First-principles data

- Y-doped polar orthorhombic Hf0.5Zr0.5O2 (Pca2₁) with Y on 6.25% of cation sites and charge-compensating vacancies on 1.56% of O sites, (111) film, -3% biaxial strain, Hf15Zr15Y2O63 SQS cell, single domain, axis 1 = long axis, axis 3 ∥ P (fluorite reference): LDA (remark: not checked against measurements) d33,f (clamped film, out-of-plane) -4.83 pm/V
- titanium-doped HfO2 in the polar Pca2_1 phase, Ti on 6.25% of cation sites, (111) film, -2% biaxial strain, Hf30Ti2O64 SQS cell, single domain, axis 1 = long axis, axis 3 ∥ P (fluorite reference): r²SCAN+rVV10 (remark: not checked against measurements) d33,f (clamped film, out-of-plane) -2.01 pm/V
- Mg-doped polar orthorhombic ZrO2 (Pca2₁) with Mg on 3.12% of cation sites and charge-compensating vacancies on 1.56% of O sites, (111) film, +2% biaxial strain, Zr31MgO63 SQS cell, single domain, axis 1 = long axis, axis 3 ∥ P (fluorite reference): LDA (remark: not checked against measurements) d33,f (clamped film, out-of-plane) 5.75 pm/V
- polar orthorhombic (Pca21) HfO2 with Y on 6.25% of the cation sites and Nb on 6.25% of the cation sites, (001) film, -2% biaxial strain, Hf28Y2Nb2O64 SQS cell, single domain, axis 1 = long axis, axis 3 ∥ P (fluorite reference): LDA (remark: not checked against measurements) d33,f (clamped film, out-of-plane) -2.25 pm/V